Calculated properties

We ran r²SCAN+rVV10 on PbLu2Se4 [Pnma, no. 62] and found that its field gradient Vzz (Pb) is -8.04 ×10²¹ V/m² and its field gradient's asymmetry (Pb) is 0.41.

When Pt2Cu [Cmcm, no. 63] is calculated with r2SCAN, the reflectance (450 nm) is 64 %, the reflectance (550 nm) is 70 %, the reflectance (633 nm) is 74 % and the reflectance (650 nm) is 74 %.

When MgF2 [Pbcn] is calculated with r2SCAN, the bulk modulus is 102 GPa. As measured, MgF2 (Pbcn) has a bulk modulus of 69 GPa (α-PbO2 type).

When half-Heusler TiIrSn is calculated with r2SCAN, the unscreened plasma energy of free electrons is 3.06 eV, the lowest plasmon is 7.18 eV, the sunlight absorbed by an opaque piece is 52 %, the daylight through a 10 nm film is 15 % and the mean interband ε2 from 800 to 2500 nm is 9.6.

When praseodymium oxysulphide [P-3m1, no. 164] is calculated with r²SCAN shifted to the HSE06 gap (remark: 4f levels left out), the onset of direct absorption at 1 per μm is 4.74 eV, the computed onset above band gap is 0.82 eV, the onset of direct absorption at 10 per μm is 5.04 eV, the direct absorption at 589 nm is 0.00 per μm and the efficiency of an ideal solar cell 0.5 μm thick by direct absorption is 0.0 %.

We ran r²SCAN+U on NiTeO2 [R-3m] and found that its volume is 13.3 Å³ per atom.

We ran r2SCAN on lithium triniobate [Cmcm, no. 63] and found that its field gradient Vzz (Li) is 0.36 ×10²¹ V/m², its field gradient's asymmetry (Li) is 0.09, its quadrupole coupling size (Li) is 0.345 MHz and its highest NQR line (Li) is 0.173 MHz.

We ran r²SCAN+rVV10 on CsK3Ag2P2 [Pm, no. 6] and found that its electron mass (along b) is 0.22 m_e, its electron mass (at 11° from [10−1]) is 0.59 m_e and its electron mass (at 8° from [101]) is 0.73 m_e.